{"formula": "amorphous InGaZnO4 of low density (5.53 g/cm³)", "case": "In atom (bonded to 5 O; 2.97 Å from the defect) at an O vacancy holding one H (charge -1; as H on metal; the missing O was bonded to 3 In and 1 Ga; nearest metals Ga at 2.0 Å, In at 2.2 Å, In at 2.3 Å, In at 2.7 Å and In at 3.0 Å)", "xc": "LAK on r2SCAN geometries", "remark": "such values missed their lab check, which had only other elements; a learned potential made the glass; metals trap two of the electrons, and in HSE06 such forms are almost never as stable as charge +1", "quadrupole coupling C_Q of ¹¹⁵In [MHz]": 161}